crystal; symmetry; case; functional; theoretical band gap Eg [eV]
ZrSnSe2Te2; C2/m; -; HISS; 0.0
inverse spinel dicadmium stannate; Imma; -; optB88-vdW; 0.4
Ga4Se3S5; P1; +2.4% biaxial strain in the (001) plane, other dimensions held; LDA; 0.7
SiS₂ (silicon(IV) sulfide); Pnnm; -; HSE06; 1.6